According to MS1, Ag$_{2}$Mg$_{4}$CaSr (Pmm2) (remark: doubtful: it includes the strain energy of another functional's geometry) has a formation energy of -0.20 eV per atom. According to PBEsol, Ni$_{6}$Pt$_{3}$CuCo$_{4}$ (P1) has a formation energy of -0.03 eV per atom. According to PET-OMat-S (machine-learned potential), RuMo$_{3}$N$_{4}$ (P-6m2) has a formation energy of -0.25 eV per atom. According to HSE06, AlZr$_{4}$ (I4/m) (remark: doubtful: it includes the strain energy of another functional's geometry) has a formation energy of -0.16 eV per atom. At the r2SCAN level, UCs$_{2}$I$_{4}$Br$_{2}$ (I4/mmm) shows a formation energy of -1.77 eV per atom. According to SCAN, Al$_{5}$PSb$_{2}$As$_{2}$ (Cm) (remark: doubtful: it includes the strain energy of another functional's geometry) has a formation energy of -0.43 eV per atom. According to r2SCAN, Nb4CoNi7 (P-3m1) (remark: doubtful: it includes the strain energy of another functional's geometry) has a formation energy of -0.14 eV per atom. According to rev-vdW-DF2, V$_{3}$Te$_{2}$Se$_{4}$ (Cm) has a formation energy of -0.59 eV per atom.